Calculated properties

Crystal & Symmetry & Theory & E − E(P63/m) [meV atom⁻¹] \\
\hline
willemite-II Si3N4 & I-43d & SevenNet-0 (machine-learned potential) & 96.07 \\